DFT results

According to HSE06 ΔSCF on r²SCAN geometries, the carbon–titanium complex (C(O)–Ti(Hf)) in HfZrO4 (HZO) [Pc, monoclinic] (polar orthorhombic phase, Hf and Zr in alternate (001) planes, charge -2, on the O site with 2 Hf at 2.12 to 2.24 Å and 2 Zr at 2.15 to 2.26 Å, atom: Ti with 1 C at 1.88 Å and 6 O at 2.03 to 2.40 Å, part of the defect) (remark: such values missed their lab check, which had only other elements) has a Ti 2p XPS chemical shift vs. Ti on the Hf site (q = 0) of -2.55 eV. At the r²SCAN ΔSCF level, the titanium–nitrogen complex (Ti(Hf)–N(i)) in monoclinic hafnia (charge +1, atom: Ti with 1 N at 2.01 Å and 7 O at 2.04 to 2.17 Å, part of the defect) (remark: such values missed their lab check, which had only other elements) shows a Ti 2p XPS chemical shift vs. Ti on the Hf site (q = 0) of -0.40 eV, an initial-state term of ΔEB(Ti 2p) (reference: Ti on the Hf site, defect charge 0) of -0.24 eV and a final-state component of the Ti 2p CLS (vs. Ti_Hf with q = 0) of -0.16 eV.